First-principles data

The F-H pair (F_i–H_i) in GaN (charge 0, Cs symmetry, local vibrational mode: the 2nd highest of 8, a bend or wag of H across its bond to N) was studied in r2SCAN, where its harmonic ¹⁴N → ¹⁵N isotope shift for an N atom 1.01 Å from the defect H atom equals -1.4 cm-1. Within PBEsol ΔSCF on r²SCAN+rVV10 geometries, a surface Zn atom (bonded to 4 O; 1.3 Å below the adsorbate-free surface's top heavy atom; one of 2 alike) beside reacted acetylacetone (enol) (split into C5H7O2 (on Zn) and H (on O)) on (0001)-oriented wurtzite-phase ZnO, surface-hydroxylated to 5.6 bridging OH groups/nm² (areal coverage of 0.92 per square nanometer) (remark: the slab has an unscreened polarization field; the slab's own field lowers the top's lines by roughly 0.2 eV against the substrate's; other products may be lower) is found to have a zinc 2p3/2 core-electron binding energy shift (ΔCEBE) from the same level in the substrate of 0.38 eV. Within PBE0-D3(BJ), gaseous SnH3Cl is found to have a central-atom-to-ligand Sn-H distance of 1.702 angstrom, a central-atom-to-ligand Sn-Cl distance of 2.336 angstrom, an IAO atomic charge at the Sn centre of 0.81 e and a Bader partial charge on the Sn centre of 1.57 e. Interstitial Si in HfZrO4 in P-1 (an ordered alloy) was studied in r²SCAN with HSE06 band edges (remark: a lower state may be missing; an unsure finite-size correction; such peaks were too low in GaN), where its photoluminescence peak energy for radiative recombination of a valence-band hole with the defect in charge state +2 equals 1.37 eV. Within r2SCAN, a Ga atom (neighbours O at 1.87, 1.88, 1.88, 1.93 and 2.11 Å; nearest metal Ga at 3.12 Å; 5.09 Å from the defect) at an O vacancy holding one H (charge 0; as H on metal; the missing O was bonded to 3 In and 1 Ga; nearest metals In at 1.6 Å, Ga at 2.2 Å, In at 2.3 Å, In at 3.3 Å and Ga at 3.6 Å) in amorphous indium-gallium oxide (1:1 In:Ga) (remark: a learned potential made the glass; this form is never the stable one in HSE06) is found to have an atomic s spin population ρ_s in the PAW sphere of 0.001 electrons, a p-projected spin density integrated over the atomic PAW sphere of 0.002 electrons and an atomic d spin population ρ_d within the PAW radius of 0.001 electrons. Within PBEsol, a Mo-for-Al substitution in L12 Al3Sc in #221 (remark: not checked against measurements) is found to have a formation energy change ΔE_form for a -1.5% hydrostatic change in cell volume of 19 meV, a formation energy change ΔE_form for a +1.5% hydrostatic change in cell volume of -18 meV, a ΔE_f at -2% biaxial strain in the (001) plane, lowest-energy defect orientation of -59 meV, a ΔE_f at +2% biaxial strain in the (001) plane, lowest-energy defect orientation of -88 meV, a formation energy at -1% strain under [100] uniaxial stress relative to the unstrained crystal, energetically most favourable orientation of -12 meV and a formation energy at +1% strain under [100] uniaxial stress relative to the unstrained crystal, energetically most favourable orientation of -43 meV. Within rev-vdW-DF2//r²SCAN+rVV10, the reaction Br(g) → Br(surface) on initially bare Cu(111), after adsorbing 9.1 Br per nm² (0.66 nm² cell) (remark: r2SCAN+rVV10 missed its lab check; a rebuilt layer, which a real surface needn't reach) is found to have a mean energy of reaction for building up this coverage from zero of -2.55 eV. Within HSE06-D3(BJ)//r²SCAN+rVV10, bis(ethylcyclopentadienyl)ruthenium adsorbed on a full inhibitor layer of trimethoxy(phenyl)silane (bound by SiPh(OMe)3 + H* → SiC8H11O2* + CH4O; 2.1 per nm²), less one molecule per cell, on amorphous SiO2 with 4.1 OH per nm² (1.45 nm² cell) (remark: not checked against measurements; one patch of a glass that a learned potential made; the reference layer relaxed to a lower form; the slab has a lower form) is found to have a molecular adsorption energy (negative if bound) of -1.05 eV. Within CCSD(T)//ωB97X-D3(BJ), vapor-phase BCl3 addition to MoOCl4 producing Mo(BCl2O)Cl5 (remark: not checked against measurements) is found to have a 298 K reaction enthalpy of 47.9 kJ mol⁻¹. W substituting for Al at the Σ5 (310)[001] symmetric tilt grain boundary in CsCl-type RhAl (substituting for Al 1.9 Å from the boundary plane, one solute atom per 0.84 nm²) was studied in r2SCAN (remark: not checked against measurements), where its bulk-to-segregation-site energy difference for the solute, substitutional in bulk RhAl as reference (negative = exothermic segregation) equals -1.19 eV. Within PBEsol (partly with r²SCAN force constants) + T-matrix and Boltzmann transport, a Ga-for-B substitution in BN in #216 (uncharged defects, concentration 1×10^20 cm^-3) (remark: the same calculation in r2SCAN missed its lab check) is found to have a loss of lattice thermal conductivity (LTC) at 300 K of 58 % and an increase in inverse thermal conductivity at 300 K of 1.6 m K/kW. a free-standing (010) film of 6 cation layers cut from monoclinic (P21/c) HfO2 (with 2 × (O added as a peroxide) on each face per 26 Å² cell) was studied in one-shot HSE06 on r²SCAN+rVV10 orbitals and geometries (remark: this method missed its lab check; the k-mesh can miss a band edge), where its depth of the bulk valence band maximum below the average of the two surface vacuum levels equals 8.89 eV. Within B2GP-PLYP-D3(BJ)//ωB97X-D3(BJ), the gas-phase ion-pair formation e⁻ + PH2Et → PH2⁻ + C2H5⁺ + e⁻ (remark: not checked against measurements) is found to have a thermochemical onset at 0 K of 9.83 eV. Within HSE06, a P-for-N substitution in β-Si3N4 (on N bonded to 3 Si at 1.73 Å on average, magnetization 0 μB per cell at charge +2 and 1 μB per cell at charge +1) (remark: one charge is never the lowest (negative U)) is found to have a generalised configuration coordinate offset ΔQ between the +2 and +1 charge states of 3.82 amu^½ Å and a max. atomic displacement, +2/+1 of 0.58 angstrom. Within rev-vdW-DF2, the adsorption system BHOC(CF3)(CHC(CF3)(O)) on ruthenium (0001) (remark: some starts fell apart, so it may be short-lived) is found to have a q_ads (Bader) of -1.06 e, a ΔΦ upon adsorption (1 adsorbate per 1.59 nm²) of 0.21 eV and a top harmonic vibrational frequency of the adsorbed species of 3067 cm-1. Within LAK with a full core hole on r²SCAN geometries, a hydroxyl's O at interstitial H (charge +1) in amorphous phase of In-Ga-Zn-O with 1:1:2 cation stoichiometry (remark: such values missed their lab check; a learned potential made the glass; some sites include a lasting rearrangement of the glass) is found to have a mean O K-edge absorption centroid energy of the 4 O atoms bonded to 2 In and 1 Zn (window 528–548 eV, broadening 1 eV, energy scale calibrated to the measured peak of ZnO) of 539.09 eV, a mean O K-edge absorption centroid energy of the 3 O atoms bonded to 1 In and 2 Zn (window 528–548 eV, broadening 1 eV, energy scale calibrated to the measured peak of ZnO) of 539.24 eV, a mean shift of the O K-edge absorption onset relative to the same atom in the defect-free structure (16 sites) of 1.92 eV, a ΔE_onset (O K-edge XAS, same atom with defect minus without, min over 16 sites) of 1.42 eV, a highest value over 16 sites of the oxygen K-edge X-ray absorption onset shift, referenced to the same atom without the defect of 2.30 eV and a site-to-site variation in the shift of the oxygen K-edge onset (1σ, 16 sites) of 0.30 eV. Within r2SCAN, an O atom (neighbours Zn at 1.89 Å (which has 4 O), Ga at 2.03 Å (5 O), Ga at 2.29 Å (5 O); H at 0.995 Å; 1.0 Å from the defect) at interstitial H (charge 0; as a hydroxyl; nearest metals Ga at 2.1 Å, Ga at 2.4 Å, Zn at 2.4 Å, Ga at 2.6 Å and Ga at 3.3 Å) in amorphous phase of In-Ga-Zn-O with 1:4:1 cation stoichiometry (remark: a learned potential made the glass; it may ionize in a larger cell; this form is never the stable one in HSE06) is found to have an atomic s spin population ρ_s in the PAW sphere of 0.008 electrons and a p-projected spin density integrated over the atomic PAW sphere of 0.058 electrons. Within ωB97X-D3(BJ), gaseous Ru(CO)4(CNMe)⁺ (doublet, cation of: tetracarbonyl(methyl isocyanide)ruthenium) is found to have a highest spin population of a single coordinated CO from Hirshfeld analysis of 0.09 and a Hirshfeld spin population on the methyl isocyanide ligand of 0.06. Within r²SCAN+rVV10//rev-vdW-DF2, SiH3 on the mixed cobalt/silicon-terminated CoSi2 (110) surface (remark: the same calculation in rev-vdW-DF2 missed its lab check) is found to have a formation energy w.r.t. SiH4(g) + H2(g) of -1.23 eV. Within r²SCAN+rVV10, the reaction HfCl4 → HfCl3* + Cl* at a full inhibitor layer of butanethiol (bound by BuSH + OH* → C4H9S* + H2O; 5.7 per nm²), less one molecule per cell, on wurtzite-structure (B4) CoO(0001) with 5.7 bridging OH per nm², standing in for the native oxide of cobalt (cell footprint 1.40 nm²) (remark: not checked against measurements; from a constrained structure, not a true saddle; the top may be a constrained point on the way into the layer) is found to have a transition-state level, with the zero of energy at the separated reactants of 0.44 eV and a TS energy on the inhibited surface relative to that on the uninhibited surface, each at its best site of 3.20 eV. Within scalar-relativistic CCSD(T), a pair of neutral Be and W atoms in vacuum (energies in the center-of-mass system, collision at zero impact parameter, lowest state found) (remark: not checked against measurements) is found to have a classical turning point at 300 eV of 0.578 angstrom, a classical turning point at 1000 eV of 0.3861 angstrom and a classical turning point at 3000 eV of 0.247 angstrom. Within HSE06 on r²SCAN+rVV10 geometries, wurtzite GaN with Gd on 8.33% of the cation sites ((0001) film at +3% biaxial strain, one quasi-random Ga44Gd4N48 cell, lowest unconstrained path found for polarization reversal in 48 formula units) (remark: not checked against measurements) is found to have an activation barrier for ferroelectric switching of 80.8 meV per formula unit. A gain peak (mostly the symmetric N-H stretch of NH2 bonded to Si) in the infrared difference spectrum (after less before, reacting groups only, field normal to the surface, 20 cm-1 line width) of the step N-H* + MoO2Cl2 → N-MoO2Cl* + HCl on (2×1)-reconstructed Si(100) surface with each dimer capped by one NH2 and one H and all NH2 on the same side of the row (cell covering 1.2 square nanometres) was studied in r²SCAN+rVV10 (remark: the product may have lower forms), where its harmonic normal-mode frequency equals 3455 cm-1. Within r²SCAN+rVV10, perovskite SrTiO3 ((001) film at -3% biaxial strain, space group I4cm) (remark: not checked against measurements) is found to have an effective co-ordination number of titanium of 5.6, a maximum Ti displacement from the ideal position of 0.14 angstrom and a maximum O displacement from the ideal position of 0.27 angstrom. Within LAK on r²SCAN geometries, In-doped SiGe (F-43m, 7.3×10²⁰ cm⁻³, 3.12% of Si sites substituted) (neutral dopants arranged periodically in an ordered alloy, fixed undoped r2SCAN cell, without spin-orbit interaction) (remark: the same calculation in HSE06 missed its lab check) is found to have an optical effective mass of the undoped host at the same hole concentration in the rigid-band approximation of 0.334 m0 and a rigid-band unscreened plasma energy of the pristine host at equal hole density of 1.74 eV. the surface reaction between IrCl3* and AlH2* giving AlH2Cl* and IrCl2* on iridium (111) was studied in rev-vdW-DF2 (remark: this method puts whole depositions too far uphill; a bond is so stretched that an adsorbate may be little more than its pieces), where its reaction energy at infinite separation of the adsorbed species equals -1.34 eV. One H2O molecule in Al2SiO5 glass (at one supercell's bottleneck, ringed by 6 Al, 3 Si and 9 O atoms and centred 1.45 Å from the nearest atom of the empty host, with a closest H–O contact of 1.65 Å) was studied in transition-state theory on r²SCAN+rVV10 (remark: not checked against measurements; a learned potential made the glass; bonds of the glass change; may hold only below about 10^-7 Pa; for the intact gas, which may also react with the glass; one of the path's saddles is unconfirmed, so the barrier may be too low; a lower path may be missing; uncertain by an order of magnitude or more; a real film may be far more permeable), where its log₁₀[P/(mol m⁻¹ s⁻¹ Pa⁻¹)] (that cell, dilute gas, 25 °C) equals -31.2. [Ta(OH)3(H2O)3]²⁺ in aqueous solution (octahedral, spin multiplicity 1) was studied in ωB97M-V/SMD//B3LYP-D4 with 12 explicit outer waters, where its mean IAO-derived total charge carried by the outer-shell waters equals 0.80 e. A Ti interstitial defect in TaN in #187 was studied in optB86b-vdW on r²SCAN geometries (remark: not checked against measurements), where its solution energy of Ti relative to bulk Ti equals 10.65 eV. an adlayer of atomic F on Si/Ti-terminated C54-TiSi2(131) (axes a < b < c) (1.11 nm² cell) was studied in r²SCAN+rVV10//rev-vdW-DF2 (remark: not checked against measurements; the surface itself rearranges; at best metastable in rev-vdW-DF2), where its average formation energy per adsorbate at a coverage of 16.3 nm⁻², relative to gas-phase F2 equals -3.97 eV. A C-for-O substitution in baddeleyite (ZrO2) (charge +3, spin 1/2, on the O site with 3 Zr at a mean 2.09 Å, about C1 symmetry, nucleus: Zr with 6 O at 2.03 to 2.32 Å and 1 C at 2.48 Å, 2.48 Å from the atom with the most spin) was studied in DD-PBE0 on HSE06 geometries (remark: the isotropic part lacks core polarization), where its ⁹¹Zr anisotropic hyperfine coupling constant b (A∥ = a + 2b) equals -7.67 MHz. Within r²SCAN+rVV10, polar orthorhombic (Pca21) ZrO2 with Ce on 12.5% of the cation sites ((111) film, +2% biaxial strain, Zr28Ce4O64 SQS cell, single domain, axis 1 = long axis, axis 3 ∥ P (fluorite reference)) (remark: not checked against measurements) is found to have a stiffness matrix element C11 of 278 GPa, a stiffness matrix element C22 of 359 GPa, a stiffness matrix element C33 of 358 GPa, a stiffness matrix element C23 of 119 GPa, a stiffness matrix element C13 of 83 GPa and a stiffness matrix element C12 of 104 GPa.